Calculations on rutile HfO2 (space group P42/mnm) (+1.6% biaxial strain in the (001) plane, other dimensions held) with CHGNet 0.3.0 (machine-learned potential) yield a strain energy Es of 8.872 meV per atom and a mean in-plane stress (negative in compression) of 6.616 GPa. Calculations on ordered Cd0.5Zn0.5Te (space group No. 115) (-1.5% [100] uniaxial strain) with MACE-MPA-0 (machine-learned potential) yield a strain energy Es of 1.036 meV per atom and a uniaxial stress (+ tensile, − compressive) of -0.669 GPa.